Task: estimate the CCSD(T)//ωB97X-D3(BJ) result for the gas-phase dissociative ionization e⁻ + Se(OH)(OiPr) → Se(OiPr)⁺ + OH + 2 e⁻ (remark: not checked against measurements).
Answer: thermochemical reaction threshold ΔE(0 K) 11.30 eV

Task: estimate the r2SCAN-D4//ωB97X-D3(BJ) result for F⁻ formation from gaseous SnF4(OH2) by electron-induced ion-pair dissociation, leaving SnF3(OH2)⁺ (remark: not checked against measurements).
Answer: thermochemical reaction threshold ΔE(0 K) 9.74 eV

Q: What does PBE0-D3(BJ)//ωB97X-D3(BJ) give for electron-attachment-induced dissociation of gaseous CoS into Co⁻ and a neutral sulfur atom (remark: not checked against measurements)?
A: The thermochemical reaction threshold ΔE(0 K) is 2.72 eV.

Task: estimate the B2GP-PLYP-D3(BJ)//ωB97X-D3(BJ) result for the gas-phase dissociative electron attachment e⁻ + Mo(iPrCp)H2 → MoH2⁻ + iPrCp (remark: not checked against measurements).
Answer: thermochemical reaction threshold ΔE(0 K) 2.74 eV

Q: What does PBE0-D3(BJ)//ωB97X-D3(BJ) give for the gas-phase dissociative ionization e⁻ + ZnMeEt → ZnEt⁺ + CH3 + 2 e⁻ (remark: not checked against measurements)?
A: The thermochemical reaction threshold ΔE(0 K) is 9.96 eV.

Q: What does CCSD(T)//ωB97X-D3(BJ) give for electron-impact dissociative attachment of SnH2Cl2 gas forming SnH2Cl and Cl⁻ (remark: not checked against measurements)?
A: The thermochemical reaction threshold ΔE(0 K) is 0.38 eV.

Q: What does r2SCAN-D4//ωB97X-D3(BJ) give for electron-impact dissociative attachment of PBr2 gas forming PBr and Br⁻ (remark: not checked against measurements)?
A: The thermochemical reaction threshold ΔE(0 K) is -0.55 eV.

Task: estimate the r2SCAN-D4//ωB97X-D3(BJ) result for electron-impact dissociative attachment of MoF2Cl4 gas forming MoF2Cl3 and Cl⁻ (remark: not checked against measurements).
Answer: thermochemical reaction threshold ΔE(0 K) -1.66 eV